Calculated properties

DFT (r2SCAN) predicts that hexagonal PtZn2Al (P63/mmc) has a density of states within about 0.4 eV of the Fermi level of 0.215 states/eV per atom.
hybrid DFT (HSE06) predicts that a F-on-O substitution (F_O) in hexagonal BaAuO2 (P63/mmc) (sublattice concentration 1/16) (remark: doubtful: the cells may be in different spin or electronic states, so their differences needn't come from the stated change) has a density of states within about 0.4 eV of the Fermi level of 0.770 states/eV per atom.
OFR2 gives a neutral Sb vacancy in Sn4Sb2TeSe (Fmm2) (32-atom cell) a density of states within about 0.4 eV of the Fermi level of 0.384 states/eV per atom.
MS-PBEl predicts that a Fe-on-Ni substitution (Fe_Ni) in tetragonal NiZnGa (P42/mmc) (25% Fe substitution) has a density of states within about 0.4 eV of the Fermi level of 0.399 states/eV per atom.
DFT (r2SCAN) predicts that a neutral Y vacancy (3-fold site) in Y5Ga2Sn (Fmmm) (32-atom cell) has a density of states within about 0.4 eV of the Fermi level of 0.786 states/eV per atom.
GAM gives an In-on-Ag substitution (In_Ag) (site 1 of 3) in rhombohedral Ag5Cu2 (R-3m) (sublattice concentration 1/20) (remark: doubtful) a density of states within about 0.4 eV of the Fermi level of 0.273 states/eV per atom.
optPBE-vdW predicts that neutral O in an interstitial position (O_i) in rhombohedral RuNi3Si4 (R3) (32-atom supercell) has a density of states within about 0.4 eV of the Fermi level of 0.268 states/eV per atom.
BEEF-vdW predicts that a Cd-on-Zn substitution (Cd_Zn) (next to 1 Ni and 2 Zn) in orthorhombic La2NiZn3 (Pmm2) (sublattice concentration 1/12) has a density of states within about 0.4 eV of the Fermi level of 0.872 states/eV per atom.
vdW-DF-C09 predicts that neutral O in an interstitial position (O_i) in orthorhombic Fe2Co2PtNi3 (Pmm2) (32-atom supercell) has a density of states within about 0.4 eV of the Fermi level of 0.905 states/eV per atom, a spin polarisation near the Fermi level of -44.20 %, a net spin moment of the cell of 44.82 μB and a largest spin moment on one atom of 2.837 μB.
rVV10 gives an Al-on-Sn substitution (Al_Sn) in trigonal Pb5SnS5Te (P3m1) (sublattice concentration 1/4) a density of states within about 0.4 eV of the Fermi level of 0.175 states/eV per atom.
DFT (r2SCAN) predicts that a neutral Ti-on-Cr antisite in ZrTi3CrC5 (R3m) (40-atom cell) has a density of states within about 0.4 eV of the Fermi level of 0.229 states/eV per atom, a spin polarisation near the Fermi level of 34.42 %, a net spin moment of the cell of 4.756 μB and a largest spin moment on one atom of 1.809 μB.
vdW-DF-cx gives Ta3Nb2Au (P4/mmm) a density of states within about 0.4 eV of the Fermi level of 0.980 states/eV per atom.